GaAs–In0.125Ga0.875As0.0625P0.9375 heterointerface (substrate: GaAs(001)) by HSE06 + spin-orbit coupling → ΔEc (In0.125Ga0.875As0.0625P0.9375 relative to GaAs) 0.173 eV, ΔEv (GaAs relative to In0.125Ga0.875As0.0625P0.9375) 0.292 eV, calculated band gap Eg of GaAs 1.30 eV, calculated band gap Eg of In0.125Ga0.875As0.0625P0.9375 1.77 eV
Pnma ScAlO3(100) on I4/mmm Ba2HfS4(001) by r²SCAN+rVV10 with HSE06 band edges → ΔEv (ScAlO3 relative to Ba2HfS4) -1.83 eV, ΔEc (ScAlO3 relative to Ba2HfS4) 3.09 eV
Cr(110)/Ta2C(0001) by r²SCAN+rVV10 → metal–substrate distance 2.31 Å
Pd2Ge(10-11) [P-62m] on top of CaO(100) [Fm-3m] by r²SCAN+rVV10 → shortest distance across the interface 2.16 Å, interface dipole potential step ΔV 1.65 eV
InGaO3(10-12) [P63/mmc]/Si(111) [Fd-3m] heterointerface, coincidence cell 2 by r²SCAN+rVV10 with HSE06 band edges → ΔEv (InGaO3 relative to Si) -3.03 eV, ΔEc (InGaO3 relative to Si) -0.849 eV
W2N3 (ditungsten trinitride) [Cm, monoclinic], (111) surface by r2SCAN → surface energy 2.31 J m⁻²
Yb contact on SiGe(110) by r²SCAN with HSE06 band edges → Schottky barrier to the conduction band 0.688 eV, Schottky barrier to the valence band 0.346 eV
1L-Mg(OH)2/1L-BiITe by r²SCAN+rVV10 → interlayer binding energy 11.7 meV/Å^2, d_int 2.62 Å, potential step due to the interface dipole -0.158 eV
1L-MgCl2/1L-HfS3 by HSE06 with r²SCAN's spin-orbit shift → calculated band gap Eg of HfS3 1.94 eV, calculated band gap Eg of MgCl2 7.44 eV
InS(100) [Pnnm] on top of SrTiO3(110) [Pm-3m] by r²SCAN+rVV10 → ideal work of separation 0.773 J m⁻², shortest distance across the interface 2.10 Å, interface dipole potential step ΔV 0.989 eV
LaMg(111) [Pm-3m] on La4Ti3O12(0001) [R-3] by r²SCAN+rVV10 with HSE06 band edges (remark: this method failed a lab check: a barrier's change between two metals on one substrate) → Schottky barrier to the conduction band 0.306 eV, Schottky barrier to the valence band 4.19 eV
Zn contact on InGaP2(001) by r²SCAN with HSE06 band edges (remark: this method failed a lab check: a barrier's change between two contacts on one III–V crystal; this method failed a lab check: a barrier's change between two nitrides or other such compounds on Si or Ge) → Schottky barrier to the conduction band 0.891 eV, Schottky barrier to the valence band 0.843 eV
La2O2Se(01-11) [P-3m1] on top of KLaO2(10-14) [R-3m], coincidence cell 2 by r²SCAN+rVV10 → ideal work of separation 0.653 J m⁻², shortest distance across the interface 2.37 Å, interface dipole potential step ΔV 1.56 eV
AuZn(111) [Pm-3m] on BaMg2As2(0001) [P-3m1] by r²SCAN+rVV10 with HSE06 band edges (remark: this method failed a lab check: a barrier's change between two metals on one substrate) → Schottky barrier to the conduction band 0.830 eV, Schottky barrier to the valence band 0.743 eV
FeNi4Zn3 [P4/mmm] by r2SCAN → bulk modulus 165 GPa
CaGeN2(001) [I-42d]/GaAs(100) [F-43m] heterointerface by r²SCAN+rVV10 with HSE06 band edges → ΔEv (CaGeN2 relative to GaAs) -1.52 eV, ΔEc (CaGeN2 relative to GaAs) 1.18 eV
Fe3Al2Si4(010) [Cmcm] on top of RbCl(100) [Fm-3m] by r²SCAN+rVV10 (remark: this method failed a lab check: work of separation) → ideal work of separation 0.428 J m⁻²
Ge/Hg0.3125Mg0.6875S on Ge(110) by HSE06 + spin-orbit coupling → ΔEv (Ge relative to Hg0.3125Mg0.6875S) 2.11 eV, calculated band gap Eg of Ge 0.716 eV, calculated band gap Eg of Hg0.3125Mg0.6875S 2.59 eV
P-3m1 SnSe2(0001) on I41/amd ScVO4(101) by r²SCAN+rVV10 → ideal work of separation 0.375 J m⁻², shortest distance across the interface 2.93 Å, interface dipole potential step ΔV -0.218 eV
TaNbTe4 [P1, triclinic] by r²SCAN+rVV10 → mass per unit volume 8.15 g/cm³, energy above the lowest-energy combination of other phases 10 meV per atom, atomization energy per atom 4.67 eV per atom, D(EF) 0.36 per eV per atom
F-43m CuCl(110) on Fm-3m MgO(100) by r²SCAN+rVV10 with HSE06 band edges → ΔEv (CuCl relative to MgO) 0.470 eV, ΔEc (CuCl relative to MgO) -3.86 eV
In0.9375Al0.0625As0.875Sb0.125/In0.5Al0.5As0.6875Sb0.3125 on GaSb(001) by HSE06 + spin-orbit coupling → ΔEc (In0.5Al0.5As0.6875Sb0.3125 relative to In0.9375Al0.0625As0.875Sb0.125) 0.645 eV, ΔEv (In0.9375Al0.0625As0.875Sb0.125 relative to In0.5Al0.5As0.6875Sb0.3125) -0.00427 eV, calculated band gap Eg of In0.9375Al0.0625As0.875Sb0.125 0.250 eV, calculated band gap Eg of In0.5Al0.5As0.6875Sb0.3125 0.891 eV
In(101)/Sr-terminated SrHfO3(010) by r²SCAN+rVV10 with HSE06 band edges → Schottky barrier to the conduction band 2.04 eV
AuAs2 [C2/c] by r2SCAN → adhesion energy per unit area on MgO(001) from r2SCAN DFT 0.21 J m⁻², r2SCAN interfacial energy with MgO(001) 1.28 J m⁻², W_adh/(2γ_film) on MgO(001) calculated with r²SCAN 0.27
TlIn5S6 [P21/m] by r2SCAN → enthalpy of formation -0.71 eV per atom
Ir(001)/rutile-structured TiO2(110) by r²SCAN+rVV10 → metal–substrate distance 1.76 Å
AlGeTe3 [P-31m, trigonal] by HSE06 → calculated smallest valence-to-conduction band separation at the same k-point 1.78 eV, calculated band gap in the presence of spin-orbit coupling 1.39 eV
β-Al1.25In0.25Ga0.5O3–β-Al0.75In0.25GaO3 heterointerface (substrate: β-Ga2O3(001)) by a dielectric-dependent hybrid + spin-orbit coupling → ΔEc (β-Al0.75In0.25GaO3 relative to β-Al1.25In0.25Ga0.5O3) -0.202 eV, calculated band gap Eg of β-Al1.25In0.25Ga0.5O3 5.92 eV, calculated band gap Eg of β-Al0.75In0.25GaO3 5.50 eV
Yb(111) [Fm-3m] on top of Rb2Se(111) [Fm-3m] by r²SCAN+rVV10 → shortest distance across the interface 3.13 Å, interface dipole potential step ΔV 2.20 eV
LiGa(100) [Fd-3m] on PtGeSe(010) [Pca21] by r²SCAN+rVV10 with HSE06 band edges (remark: this method failed a lab check: a barrier's change between two metals on one substrate) → Schottky barrier to the conduction band 0.448 eV, Schottky barrier to the valence band 0.450 eV
K2O(111) [Fm-3m] on top of SnO(001) [P4/nmm] by r²SCAN+rVV10 → ideal work of separation 0.246 J m⁻², shortest distance across the interface 3.86 Å, interface dipole potential step ΔV -1.87 eV
C(0001) [P63/mmc] on top of NbSb2(20-1) [C2/m] by r²SCAN+rVV10 → ideal work of separation 0.346 J m⁻², shortest distance across the interface 3.59 Å, contact potential difference Φ(C) − Φ(NbSb2) -0.651 eV